Computed values

With r²SCAN, we obtain for the He_i defect in Ta6Ir2Pt5Sn7 in P1, #1 (remark: in a cell of 20 atoms) a He binding energy (one added atom) of -0.65 eV and a ΔV_rel(He_i) of 2.2 Å³.
With r²SCAN, we obtain for interstitial He in X2-Sc2SiO5 in C2/c a He binding energy (one added atom) of -0.74 eV, a ΔV_rel(He_i) of 1.6 Å³ and a total magnetic moment of the cell with one extra He atom relative to the pristine cell of 0.00 μB.
With r²SCAN, we obtain for the He_i defect in Hf2InN in P63/mmc, #194 a He binding energy (one added atom) of -3.10 eV, a ΔV_rel(He_i) of 5.3 Å³ and a total magnetic moment of the cell with one extra He atom relative to the pristine cell of 0.00 μB.
Calculations on the He_i defect in Pt5Cd2AlSi7 in R3m, #160 with r²SCAN yield a He binding energy (one added atom) of -1.11 eV, a ΔV_rel(He_i) of 2.8 Å³ and a total magnetic moment of the cell with one extra He atom relative to the pristine cell of 0.00 μB.